Positive charge carriers (holes) in γ-Li3PS4 was studied in r2SCAN with spin–orbit coupling, where its Seebeck coefficient at 300 K (doping 1e+18 per cm³) equals 582 μV/K, its Seebeck coefficient at 300 K (doping 1e+19 per cm³) equals 386 μV/K, its Seebeck coefficient at 300 K (doping 1e+20 per cm³) equals 210 μV/K and its Seebeck coefficient at 300 K (doping 1e+21 per cm³) equals 95 μV/K.
Within r2SCAN+rVV10, C14H14MnN2O5S2 [C2/c] is found to have a mean on site force constant (N) of 615 N/m, a mean on site force constant (H) of 233 N/m, a mean on site force constant (Mn) of 132 N/m, a mean on site force constant (C) of 779 N/m, a mean on site force constant (O) of 439 N/m and a mean on site force constant (S) of 305 N/m.
Within DFT (r2SCAN), GaNiLa3S7 [P63] is found to have a rms displacement at 298 K (S, c) of 0.098 Å and a rms displacement at 298 K (S, perpendicular to c) of 0.095 Å.
Within r2SCAN+U and HSE06, CoCu3F8 [P1] is found to have a highest polar longitudinal frequency of 651 cm-1.
Within HSE06 with spin–orbit coupling, ScCuTe2 [R3m] is found to have a undoped Seebeck coefficient (300 K) of 186 μV/K, a undoped Seebeck coefficient (600 K) of 85 μV/K and a undoped Seebeck coefficient (900 K) of 51 μV/K.
Within DFT (r2SCAN), B2 RuV [Pm-3m] is found to have a mean linear thermal expansion (100 K) of 4.9 ppm/K, a mean linear thermal expansion (200 K) of 7.0 ppm/K, a mean linear thermal expansion (300 K) of 7.6 ppm/K, a mean linear thermal expansion (400 K) of 7.9 ppm/K, a mean linear thermal expansion (500 K) of 8.0 ppm/K and a mean linear thermal expansion (700 K) of 8.1 ppm/K.
AgMnVO4 [Pnma] was studied in hybrid DFT (HSE06), where its electronic permittivity equals 4.59, its refractive index equals 2.14, its birefringence equals 0.036, its reflectance below the gap equals 0.132 and its electronic polarisability equals 11.4 Å³ per formula unit.
AuMg2Ca [Cmcm] was studied in DFT (r2SCAN), where its plasma energy (a) equals 5.2 eV, its plasma energy (b) equals 3.9 eV and its plasma energy (c) equals 4.9 eV.